Computed values

Mo2SnS6 [P3m1, no. 156], neutral Sn antisite on the S site (site 4 of 6), pure-element reservoirs, 36-atom supercell
functional: DFT (LDA)
remark: doubtful: it includes the strain energy of another functional's geometry
formation energy: 2.67 eV

La2Au3Zn6 [P31m, no. 157], neutral Au antisite on the La site, pure-element reservoirs, 33-atom supercell
functional: BEEF-vdW
remark: doubtful: it includes the strain energy of another functional's geometry
formation energy: 1.81 eV

CoNiW2P4 [P-3m1, no. 164], neutral Ni antisite on the Co site, pure-element reservoirs, 32-atom supercell
functional: SevenNet-l3i5 (machine-learned potential)
formation energy: 0.30 eV

Ir4Ni5 [I4/mmm, no. 139], neutral Ni monovacancy (next to 6 Ir and 6 Ni), 27-site supercell, μ_Ni at the Ni-rich limit
functional: DFT (PBEsol)
formation energy: 1.74 eV

Ca2Cu3NiAs4 [P-4m2], neutral Cu-on-Ca antisite, 30-atom cell, from the pure elements
functional: DFT (r2SCAN)
formation energy: 3.80 eV

Pd5Cu5B2 [F-43m, no. 216], neutral Pd monovacancy (14-fold site), pure-element reservoirs, 24-atom supercell
functional: hybrid DFT (HSE06)
remark: doubtful: it includes the strain energy of another functional's geometry
formation energy: 2.28 eV

SrCa2YSe4 [P2/m], neutral Y-on-Ca antisite (site 1 of 2), 32-atom cell, from the pure elements
functional: hybrid DFT (HSE06)
remark: doubtful: it includes the strain energy of another functional's geometry
formation energy: 0.62 eV

Ca2Ir3PdGe4 [P-4m2, no. 115], neutral Ir monovacancy (4-fold site), pure-element reservoirs, 30-atom supercell
functional: DFT (r2SCAN)
formation energy: 1.30 eV

Ba2TiSe4 [P21/m], neutral Se vacancy (site 2 of 3), 28-atom cell, from the pure elements
functional: r2SCAN+D3(BJ)-ATM
remark: doubtful: it includes the strain energy of another functional's geometry
formation energy: 4.17 eV

Mg4SnSiO8 [C2/m, no. 12], neutral Si antisite on the Mg site (4-fold site), pure-element reservoirs, 28-atom supercell
functional: DFT (r2SCAN)
formation energy: 4.61 eV

Ga3B2P5 [R3m, no. 160], neutral Ga monovacancy (site 1 of 3), pure-element reservoirs, 30-atom supercell
functional: r2SCAN+rVV10
remark: doubtful: it includes the strain energy of another functional's geometry
formation energy: 3.20 eV

Ag3Cu [P4/mmm, no. 123], neutral Cu monovacancy, 32-site supercell, μ_Cu at the Cu-rich limit
functional: PET-MAD-S 1.6 (machine-learned potential)
formation energy: 0.48 eV

Sr4Pt3Ga [Pmm2, no. 25], neutral Ga antisite on the Pt site (next to 2 Ga), pure-element reservoirs, 32-atom supercell
functional: r2SCAN+SOC
remark: doubtful: it includes the strain energy of another functional's geometry
formation energy: 1.12 eV

Zr6Pb2O [P4/mnc, no. 128], neutral Pb monovacancy, pure-element reservoirs, 36-atom supercell
functional: DFT (r2SCAN)
formation energy: 3.51 eV

UIrSi3 [I4mm, no. 107], neutral Si antisite on the Ir site, pure-element reservoirs, 25-atom supercell
functional: optB86b-vdW
remark: doubtful: it includes the strain energy of another functional's geometry
formation energy: 3.41 eV

MgCd6ZnSe8 [I-4m2, no. 119], neutral Cd monovacancy, pure-element reservoirs, 32-atom supercell
functional: MACE-MPA-0 (machine-learned potential)
formation energy: 2.09 eV